{"compound": "Fe3Ni2", "space_group": "I4/mmm", "system": "(110) surface, 7.1 Å film", "method": "GGA-PBE", "density of electronic states g(E) within roughly 0.2 eV on either side of the Fermi level [states/eV per atom]": 1.049, "spin polarization near EF [%]": -68.00, "maximum local spin moment [μB]": 2.975}
{"compound": "BiCu₂Sb", "space_group": "P-6m2", "system": "substitutional Cd impurity at the Bi site, under -2% of biaxial strain in the (0001) plane, 25% Cd", "method": "revPBE", "density of electronic states g(E) within roughly 0.4 eV on either side of the Fermi level [states/eV per atom]": 0.356}
{"compound": "CsO₃Cl", "space_group": "Pmn2₁", "method": "HSE06@PBE", "calculated Eg [eV]": 6.97}
{"compound": "PtTiSi", "space_group": "F-43m", "method": "GGA-PBEsol", "remark": "doubtful", "static k value": 23.1}
{"compound": "niobium(V) oxide", "space_group": "Pmmn", "system": "(100) face, 9.5 Å film", "measured": "Nb2O5 (phase not stated): band gap = 3.4 eV (n-type)", "method": "GGA-PBE", "calculated Eg [eV]": 1.76}
{"compound": "α-quartz SiO2", "space_group": "P3121", "measured": "formation enthalpy = -910.9 kJ/mol, or -3.147 eV/atom (low quartz (α-quartz), 298 K)", "method": "r2SCAN+rVV10", "remark": "doubtful: it includes the strain energy of another functional's geometry", "formation energy from the elements [eV per atom]": -3.08}
{"compound": "Ti₃HfSi₃Ge", "space_group": "Pm", "system": "substitutional Zr impurity at the Ti site (site 3 of 3), 1 in 12", "method": "r²SCAN", "substitution energy [eV]": -0.29}
{"compound": "SnSi2O6", "space_group": "C2", "system": "P substituting for O (site 2 of 3), 1 in 24", "method": "r2SCANh", "calculated widest band gap in the vicinity of the Fermi level [eV]": 2.748, "calculated highest occupied to lowest unoccupied eigenvalue gap [eV]": 2.748, "total spin magnetic moment of the cell [μB]": 1, "maximum local spin moment [μB]": 0.408}
{"compound": "WZrTe₈", "space_group": "P422", "system": "(100) face, 6.6 Å film", "method": "GGA-PBE", "vacuum work function [eV]": 4.53}
{"compound": "Ni₄Pt₃Fe₂Mn₃", "space_group": "Pm", "method": "r²SCAN", "remark": "not the ground state", "density of electronic states g(E) within roughly 0.4 eV on either side of the Fermi level [states/eV per atom]": 0.762, "spin polarization near EF [%]": -39.15, "maximum local spin moment [μB]": 3.677}
{"compound": "TiWGe2Si2", "space_group": "F222", "system": "(110) surface, 6.2 Å film", "method": "GGA-PBEsol", "density of electronic states g(E) within roughly 0.2 eV on either side of the Fermi level [states/eV per atom]": 0.576}
{"compound": "Si₆C₅Ge", "space_group": "Pmm2", "system": "neutral C vacancy (site 1 of 3), 48-atom cell", "method": "r²SCAN", "mean radial displacement of the defect's first coordination shell (positive outward) [Å]": -0.077, "maximum atomic displacement in the host lattice [Å]": 0.374}